Simulation summary

carbon (Fmmm), +2% uniaxial strain along [100], other dimensions held; LDA; energy relative to the unstrained cell 9.953 meV/atom; uniaxial stress, positive in tension 21.50 GPa
Al4PAs2Sb (Pm), -2.25% biaxial strain in the (010) plane, other dimensions held; GFN1-xTB (tight binding); energy relative to the unstrained cell 11.56 meV/atom; mean in-plane stress, positive in tension -3.633 GPa
PdNiAg2 (Pmmm), +1.6% biaxial strain in the (010) plane, other dimensions held; EAM (force field); energy relative to the unstrained cell 6.914 meV/atom; mean in-plane stress, positive in tension 4.380 GPa
Re2Cr (P-3m1), -2.4% biaxial strain in the (10-10) plane; PET-MAD-S 1.6 (machine-learned potential); energy relative to the unstrained cell 25.93 meV/atom; mean in-plane stress, positive in tension -12.57 GPa
δ′-Ti2N (I41/amd), +1.5% biaxial strain in the (001) plane, other dimensions held; PET-OMat-S (machine-learned potential); energy relative to the unstrained cell 8.555 meV/atom; mean in-plane stress, positive in tension 6.725 GPa
HfZrTi2Si4 (Pm), +3% uniaxial strain along [010], other dimensions held; PBEsol; energy relative to the unstrained cell 10.93 meV/atom; uniaxial stress, positive in tension 7.384 GPa
YLuO3 (R3c), -0.75% uniaxial strain along [11-20]; PBE (remark: doubtful: it includes the strain energy of another functional's geometry); energy relative to the unstrained cell 1.225 meV/atom
ordered Ge0.75Si0.25 (P-4m2), +2% uniaxial strain along [001]; rev-vdW-DF2; energy relative to the unstrained cell 2.724 meV/atom; uniaxial stress, positive in tension 1.918 GPa
molybdenum trioxide-II, +1% uniaxial strain along [010], other dimensions held; LDA; energy relative to the unstrained cell 1.160 meV/atom; uniaxial stress, positive in tension 3.050 GPa
AlBN2 (P3m1), -3.6% biaxial strain in the (0001) plane; PBEsol; energy relative to the unstrained cell 40.96 meV/atom; mean in-plane stress, positive in tension -23.55 GPa
CrFe3O6 (R3), +2% biaxial strain in the (0001) plane; rigid-ion Morse (force field); energy relative to the unstrained cell 9.368 meV/atom; mean in-plane stress, positive in tension 7.703 GPa
Ag11CuSn4 (Pmm2), +2.4% biaxial strain in the (001) plane; PET-MAD-S 1.6 (machine-learned potential); energy relative to the unstrained cell 5.486 meV/atom; mean in-plane stress, positive in tension 1.867 GPa
beta-quartz silica, +1.5% uniaxial strain along [1-100]; BKS (force field); energy relative to the unstrained cell 1.311 meV/atom; uniaxial stress, positive in tension 2.052 GPa
ordered Ge0.25Si0.75 (R3m), +1.5% biaxial strain in the (0001) plane, other dimensions held; LDA; energy relative to the unstrained cell 6.384 meV/atom; mean in-plane stress, positive in tension 3.289 GPa
In2GeSiO7 (Cm), +0.75% uniaxial strain along [100]; PBEsol; energy relative to the unstrained cell 0.190 meV/atom; uniaxial stress, positive in tension 0.844 GPa
SnSi2Ge3 (Cc), -1.5% biaxial strain in the (001) plane; GFN1-xTB (tight binding); energy relative to the unstrained cell 5.018 meV/atom; mean in-plane stress, positive in tension -2.225 GPa
Pt3Fe (Cmmm), +4.5% biaxial strain in the (001) plane, other dimensions held; PET-OMat-S (machine-learned potential); energy relative to the unstrained cell 80.27 meV/atom; mean in-plane stress, positive in tension 17.62 GPa
AgCuAs2S2 (Pmn21), -3% biaxial strain in the (010) plane, other dimensions held; SevenNet-0 (machine-learned potential); energy relative to the unstrained cell 13.44 meV/atom; mean in-plane stress, positive in tension -3.497 GPa
ordered Hg0.5Zn0.5Te (P3m1), +1.5% uniaxial strain along [0001]; Stillinger-Weber (force field); energy relative to the unstrained cell 1.099 meV/atom; uniaxial stress, positive in tension 0.769 GPa
SiCO4 (P21), +0.8% biaxial strain in the (010) plane; r2SCAN; energy relative to the unstrained cell 0.441 meV/atom; mean in-plane stress, positive in tension 1.428 GPa
ordered In0.8Al0.2P (R3m), -2% uniaxial strain along [0001]; GFN1-xTB (tight binding); energy relative to the unstrained cell 2.925 meV/atom; uniaxial stress, positive in tension -1.805 GPa
Mn3Ni3SbP2 (P-6), +2.4% biaxial strain in the (0001) plane, other dimensions held; MACE-MPA-0 (machine-learned potential); energy relative to the unstrained cell 10.88 meV/atom; mean in-plane stress, positive in tension 5.339 GPa
ordered In0.8Ga0.2Sb (Imm2), +1.2% uniaxial strain along [001]; PBE; energy relative to the unstrained cell 0.601 meV/atom; uniaxial stress, positive in tension 0.471 GPa
ordered Ge0.25Si0.75O2 (C2/m), -0.5% biaxial strain in the (001) plane; PET-OMat-S (machine-learned potential); energy relative to the unstrained cell 0.688 meV/atom; mean in-plane stress, positive in tension -2.646 GPa